{"formula": "MgSnAsP", "sg": "I212121", "xc": "HSE06", "calculated direct band gap [eV]": 1.67}
{"formula": "SrSb₄O₁₁", "sg": "P6₃22", "xc": "HSE06", "calculated direct band gap [eV]": 2.59, "calculated Eg^SOC [eV]": 2.60}
{"formula": "Mn₃Ga₂O₈", "sg": "C2/m", "xc": "r2SCAN+U", "calculated direct band gap [eV]": 0.97}
{"formula": "AgCuGa₂Se₄", "sg": "I4̄", "xc": "HSE06", "calculated direct band gap [eV]": 1.31, "calculated Eg^SOC [eV]": 1.25}
{"formula": "CdSbP", "sg": "C2", "xc": "HSE06", "calculated direct band gap [eV]": 1.35, "calculated Eg^SOC [eV]": 0.70}
{"formula": "GeS₂", "sg": "R3̄m", "xc": "HSE06", "calculated direct band gap [eV]": 1.84}
{"formula": "Zn₃SbBr₃", "sg": "Pm", "xc": "HSE06", "calculated direct band gap [eV]": 1.56}
{"formula": "La₂Zn₂O₅", "sg": "Pnma", "xc": "HSE06", "calculated direct band gap [eV]": 3.54, "calculated Eg^SOC [eV]": 3.54, "density ρ [g/cm³]": 6.46, "energy above the convex hull of competing phases [meV atom⁻¹]": 74}
{"formula": "Li7BiO6", "sg": "R3", "xc": "r2SCANh", "calculated direct band gap [eV]": 3.84, "density ρ [g/cm³]": 4.35, "energy above the convex hull of competing phases [meV atom⁻¹]": 17}
{"formula": "ZnMoTeO₆", "sg": "P2₁2₁2", "xc": "HSE06", "calculated direct band gap [eV]": 4.33}
{"formula": "GeSeS", "sg": "P2₁/c", "xc": "HSE06", "calculated direct band gap [eV]": 2.99}
{"formula": "LiScSi₂O₆", "sg": "C2/c", "xc": "HSE06", "calculated direct band gap [eV]": 7.22, "density ρ [g/cm³]": 3.06, "energy above the convex hull of competing phases [meV atom⁻¹]": 2}
{"formula": "SrCa₂(PO₄)₂", "sg": "R3̄", "xc": "HSE06", "calculated direct band gap [eV]": 7.78, "density ρ [g/cm³]": 3.82, "energy above the convex hull of competing phases [meV atom⁻¹]": 28}
{"formula": "Sr₅Al₆O₁₄", "sg": "Cmc2₁", "xc": "r2SCAN", "calculated direct band gap [eV]": 4.75}
{"formula": "MgBe₂Te₃", "sg": "Cc", "xc": "HSE06", "calculated direct band gap [eV]": 3.13}
{"formula": "Ba₃La₄O₉", "sg": "R3", "xc": "HSE06", "calculated direct band gap [eV]": 4.40, "calculated Eg^SOC [eV]": 4.35, "density ρ [g/cm³]": 5.87, "energy above the convex hull of competing phases [meV atom⁻¹]": 47}
{"formula": "CaMg₅Sb₄", "sg": "P3̄m1", "xc": "HSE06", "calculated direct band gap [eV]": 1.89}
{"formula": "Mn₂VO₅", "sg": "Pnma", "xc": "HSE06", "calculated direct band gap [eV]": 2.34}
{"formula": "CaMnSnO₄", "sg": "Pmc2₁", "xc": "HSE06", "calculated direct band gap [eV]": 3.13, "density ρ [g/cm³]": 5.40, "energy above the convex hull of competing phases [meV atom⁻¹]": 27}
{"formula": "SrSn₂O₅", "sg": "Cmce", "xc": "HSE06", "calculated direct band gap [eV]": 3.15, "calculated Eg^SOC [eV]": 3.15}
{"formula": "InAs₃Se₆", "sg": "P2₁/m", "xc": "HSE06", "calculated direct band gap [eV]": 0.92}
{"formula": "CdCN₂", "sg": "R3̄m", "xc": "HSE06", "calculated direct band gap [eV]": 3.75}
{"formula": "Mg₂TeSe", "sg": "R3m", "xc": "HSE06", "calculated direct band gap [eV]": 2.63}
{"formula": "LiSbO₃", "sg": "R3̄", "xc": "HSE06", "calculated direct band gap [eV]": 5.10}